DFT results

- K3ScNb2O8 (space group P-3m1): r2SCAN+D3(BJ)-ATM hole mass (harmonic mean over directions) 2.925 m_e
- LuGdO4 (space group Cm): DFT-PBEsol hole mass (harmonic mean over directions) 2.216 m_e, largest spin moment on one atom 6.766 μB
- HgPb2Cl4 (space group C2/m): DFT-r2SCAN hole mass (harmonic mean over directions) 0.646 m_e
- NaLuSb2O6 (space group R3): DFT-PBEsol (remark: doubtful: two programs disagree under PBEsol) hole mass (harmonic mean over directions) 1.419 m_e, Young's modulus (Hill average) 98.24 GPa, elastic constant C11 187.2 GPa, elastic constant C12 82.90 GPa, elastic constant C13 34.69 GPa
- ordered AlP0.75As0.25 (space group P-4m2): LDA (VWN) hole mass (harmonic mean over directions) 0.327 m_e
- CsKZn2P2 (space group P-3m1): vdW-DF hole mass (harmonic mean over directions) 0.172 m_e
- TiMnRhSi (space group F-43m): SCAN hole mass (harmonic mean over directions) 0.447 m_e
- BiSb3P4S4 (space group P1): LAK hole mass (harmonic mean over directions) 0.434 m_e
- SrWS4 (space group I41/a): DFT-PBEsol hole mass (harmonic mean over directions) 1.288 m_e, shear modulus (Hill average) 11.60 GPa, Young's modulus (Hill average) 31.57 GPa, elastic constant C11 58.90 GPa, elastic constant C12 30.35 GPa
- Ga2AlBN4 (space group R3m): rMS-RPBEl hole mass (harmonic mean over directions) 0.532 m_e
- Au3NbSe2STe (space group Cm): DFT-PBEsol hole mass (harmonic mean over directions) 0.375 m_e, shear modulus (Hill average) 19.67 GPa, Young's modulus (Hill average) 50.12 GPa, highest zone-centre vibration of the computed cell 372.9 cm⁻¹, energy of mixing from Au3NbSe3Te and Au3NbS3Te in the R3m structure -2.218 meV/atom, Poisson's ratio (Hill average) 0.274
- MgGa2Se4 (space group R-3m): r2SCAN+rVV10 hole mass (harmonic mean over directions) 0.678 m_e
- CuSiAsS (space group R3m): HLE17 hole mass (harmonic mean over directions) 0.461 m_e
- ordered Ba0.5Sr0.5Cl2 (space group P4/mmm), 1:1 superlattice: LDA+SOC (remark: doubtful) hole mass (harmonic mean over directions) 1.225 m_e
- ordered GeS0.4Te0.6 (space group Cm): DFT-r2SCAN hole mass (harmonic mean over directions) 0.300 m_e
- Sr2KTl3O4 (space group Cm): HLE16 hole mass (harmonic mean over directions) 0.919 m_e
- Cs2BaMg2S4 (space group C2/m): DFT-PBEsol (remark: doubtful) hole mass (harmonic mean over directions) 1.263 m_e
- Ti3Si4C7 (space group R3m): DFT-r2SCAN hole mass (harmonic mean over directions) 0.746 m_e
- AgTlSnF6 (space group P312): DFT-PBEsol (remark: doubtful) hole mass (harmonic mean over directions) 8.347 m_e
- SnZn4Te5 (space group Imm2): DFT-PBEsol (remark: doubtful) hole mass (harmonic mean over directions) 0.485 m_e
- AgZn2GaTe4 (space group I-42m): optPBE-vdW hole mass (harmonic mean over directions) 0.140 m_e
- Tl2AlH5 (space group P4/mmm): WC hole mass (harmonic mean over directions) 0.368 m_e
- Cd2HgZn3Te6 (space group P3m1): EV93 hole mass (harmonic mean over directions) 0.255 m_e
- RbTaOI4 (space group C2): MVS (remark: doubtful) hole mass (harmonic mean over directions) 0.925 m_e
- In4AlGaN6 (space group Pm): vdW-DF-C09 (remark: doubtful: the gap is so narrow that the bands may be inverted) hole mass (harmonic mean over directions) 0.126 m_e
- Ba4RhAsBr2 (space group P2/m): r2SCAN+D3(BJ) (remark: doubtful) hole mass (harmonic mean over directions) 1.328 m_e
- YBiO2Se (space group Cmcm): mBEEF hole mass (harmonic mean over directions) 0.645 m_e, energy of mixing from Bi2O2Se and Y2O2Se in the I4/mmm structure 9.976 meV/atom
- In2GaAl2N5 (space group Cm): DFT-r2SCAN (remark: doubtful) hole mass (harmonic mean over directions) 0.467 m_e
- CaCdOTe (space group P63mc): DFT-r2SCAN hole mass (harmonic mean over directions) 0.325 m_e
- In2Ga2SbAs3 (space group C2): DFT-HSE06 hole mass (harmonic mean over directions) 0.079 m_e, energy of mixing from InGaAs2 and InGaSb2 in the I-42d structure 15.80 meV/atom
- CaSnCl4 (space group C2/m): r2SCAN+rVV10 (remark: doubtful) hole mass (harmonic mean over directions) 1.110 m_e
- LiAgAl2Se3Te (space group P1): DFT-r2SCAN (remark: doubtful) hole mass (harmonic mean over directions) 1.754 m_e